- boron nitride, nitrogen recoil atom, hexagonal BN structure, atom with 3 B neighbours, 192 atoms at 0 K, lattice from r2SCAN+rVV10, recoil direction [1 -0.27 -0.73 -0.74] (64° from a bond), passing 0.7 Å from the B atom 4.0 Å along the path: r2SCAN molecular dynamics (remark: not checked against measurements) stored energy of the relaxed damage for a recoil energy of 29.7 eV 9.35 eV